DFT results

| Compound | Space group | Method | Result |
|---|---|---|---|
| Sr5Ca4 | I4/mmm, #139 | r2SCAN | mean Bader effective charge Q_B of Sr 0.57 e; mean Bader effective charge Q_B of Ca -0.72 e |
| YbRh3B2 | P6/mmm, #191 | r2SCAN | mean Bader effective charge Q_B of Yb 1.42 e; mean Bader effective charge Q_B of Rh -0.44 e; mean Bader effective charge Q_B of B -0.05 e |
| Fe2Mo2O7(SeO3)2·H2O | C2/c, #15 | r²SCAN+U | mean Bader effective charge Q_B of Fe 2.02 e; mean Bader effective charge Q_B of Mo 2.83 e; mean Bader effective charge Q_B of H 0.65 e; mean Bader effective charge Q_B of Se 2.13 e; mean Bader effective charge Q_B of O -1.09 e |
| MoCr8 | I4/mmm | r2SCAN | mean Bader effective charge Q_B of Mo -0.42 e; mean Bader effective charge Q_B of Cr 0.05 e |
| FeSnF6 | P-1, #2 | r²SCAN+U | mean Bader effective charge Q_B of Fe 1.66 e; mean Bader effective charge Q_B of Sn 2.86 e; mean Bader effective charge Q_B of F -0.75 e |
| GaSeCl | Pmn21 | r²SCAN+rVV10 | mean Bader effective charge Q_B of Ga 1.23 e; mean Bader effective charge Q_B of Se -0.65 e; mean Bader effective charge Q_B of Cl -0.58 e |
| BaAg2Te2 | I4/mmm, #139 | r²SCAN+rVV10 | mean Bader effective charge Q_B of Ag 0.15 e; mean Bader effective charge Q_B of Ba 1.40 e; mean Bader effective charge Q_B of Te -0.85 e |
| YCo2Zn3 | Imma, #74 | r2SCAN | mean Bader effective charge Q_B of Y 1.67 e; mean Bader effective charge Q_B of Co -0.47 e; mean Bader effective charge Q_B of Zn -0.24 e |
| V3GeC2 | P63/mmc | r2SCAN | mean Bader effective charge Q_B of V 1.38 e; mean Bader effective charge Q_B of Ge -0.75 e; mean Bader effective charge Q_B of C -1.70 e |
| BaAuScTe3 | Pnma | r²SCAN+rVV10 | mean Bader effective charge Q_B of Ba 1.39 e; mean Bader effective charge Q_B of Au -0.32 e; mean Bader effective charge Q_B of Sc 1.70 e; mean Bader effective charge Q_B of Te -0.92 e |
| K2CuBr4 | P4/mmm, #123 | r²SCAN+U+rVV10 | mean Bader effective charge Q_B of K 0.85 e; mean Bader effective charge Q_B of Cu 0.75 e; mean Bader effective charge Q_B of Br -0.61 e |
| BaPoS3 | Pnma, #62 | r²SCAN+rVV10 | mean Bader effective charge Q_B of Ba 1.55 e; mean Bader effective charge Q_B of Po 1.34 e; mean Bader effective charge Q_B of S -0.96 e |
| MgMnRh4Al2 | P4/mmm, #123 | r2SCAN | mean Bader effective charge Q_B of Mg 1.61 e; mean Bader effective charge Q_B of Mn 0.86 e; mean Bader effective charge Q_B of Rh -1.57 e; mean Bader effective charge Q_B of Al 1.90 e |
| Li2SrCoO4 | I-42m, #121 | r²SCAN+U | mean Bader effective charge Q_B of Li 0.89 e; mean Bader effective charge Q_B of Sr 1.60 e; mean Bader effective charge Q_B of Co 1.74 e; mean Bader effective charge Q_B of O -1.28 e |
| RbNpF6 | R-3 | r²SCAN+U | mean Bader effective charge Q_B of Rb 0.94 e; mean Bader effective charge Q_B of Np 3.04 e; mean Bader effective charge Q_B of F -0.66 e |
| SrPdAs2 | Cmcm, #63 | r2SCAN | mean Bader effective charge Q_B of Sr 1.45 e; mean Bader effective charge Q_B of Pd -0.40 e; mean Bader effective charge Q_B of As -0.52 e |
| La3RhGa | C2/m, #12 | r2SCAN | mean Bader effective charge Q_B of La 1.03 e; mean Bader effective charge Q_B of Rh -1.57 e; mean Bader effective charge Q_B of Ga -1.53 e |
| Ca3C3Se | P3m1, #156 | r2SCAN | mean Bader effective charge Q_B of Ca 1.48 e; mean Bader effective charge Q_B of C -0.97 e; mean Bader effective charge Q_B of Se -1.52 e |
| K5CaTaP4 | Cc, #9 | r²SCAN+rVV10 | mean Bader effective charge Q_B of K 0.75 e; mean Bader effective charge Q_B of Ca 1.46 e; mean Bader effective charge Q_B of Ta 1.54 e; mean Bader effective charge Q_B of P -1.69 e |
| Pd8Al2B | C2/m, #12 | r2SCAN | mean Bader effective charge Q_B of Pd -0.50 e; mean Bader effective charge Q_B of Al 1.88 e; mean Bader effective charge Q_B of B 0.23 e |
| Ni3ZnB2 | C2/m, #12 | r2SCAN | mean Bader effective charge Q_B of Ni 0.07 e; mean Bader effective charge Q_B of Zn 0.27 e; mean Bader effective charge Q_B of B -0.24 e |
| Co3NiB4 | Pm, #6 | r2SCAN | mean Bader effective charge Q_B of Co 0.26 e; mean Bader effective charge Q_B of Ni 0.24 e; mean Bader effective charge Q_B of B -0.25 e |
| La7NiPt4 | Cm, #8 | r2SCAN | mean Bader effective charge Q_B of La 1.32 e; mean Bader effective charge Q_B of Ni -1.57 e; mean Bader effective charge Q_B of Pt -1.92 e |
| MnCo2 | C2/m, #12 | r2SCAN | mean Bader effective charge Q_B of Mn 0.37 e; mean Bader effective charge Q_B of Co -0.19 e |
| MgHfCo2 | Fm-3m | r2SCAN | mean Bader effective charge Q_B of Mg 1.57 e; mean Bader effective charge Q_B of Hf 1.23 e; mean Bader effective charge Q_B of Co -1.40 e |
| Sr3CeTh2P6 | C2/m | r²SCAN+rVV10 | mean Bader effective charge Q_B of Sr 1.44 e; mean Bader effective charge Q_B of Ce 1.74 e; mean Bader effective charge Q_B of Th 2.09 e; mean Bader effective charge Q_B of P -1.71 e |
| SmZrF7 | P2_1, #4 | r2SCAN | mean Bader effective charge Q_B of Sm 2.45 e; mean Bader effective charge Q_B of Zr 2.91 e; mean Bader effective charge Q_B of F -0.77 e |
| CrFeIr6 | P-6m2, #187 | r2SCAN | mean Bader effective charge Q_B of Cr 1.12 e; mean Bader effective charge Q_B of Fe 0.88 e; mean Bader effective charge Q_B of Ir -0.33 e |
| BaSnV2O8 | C2/m, #12 | r2SCAN | mean Bader effective charge Q_B of Ba 1.71 e; mean Bader effective charge Q_B of Sn 2.67 e; mean Bader effective charge Q_B of V 2.27 e; mean Bader effective charge Q_B of O -1.12 e |
| Eu(SeO3)Cl | Pnma, #62 | r2SCAN | mean Bader effective charge Q_B of Eu 2.16 e; mean Bader effective charge Q_B of Se 2.13 e; mean Bader effective charge Q_B of Cl -0.73 e; mean Bader effective charge Q_B of O -1.19 e |
| Pd5AgZn6 | Cmmm, #65 | r2SCAN | mean Bader effective charge Q_B of Pd -0.48 e; mean Bader effective charge Q_B of Ag -0.19 e; mean Bader effective charge Q_B of Zn 0.43 e |
| BaPtAl | P4/nmm, #129 | r²SCAN+rVV10 | mean Bader effective charge Q_B of Ba 1.08 e; mean Bader effective charge Q_B of Pt -2.92 e; mean Bader effective charge Q_B of Al 1.84 e |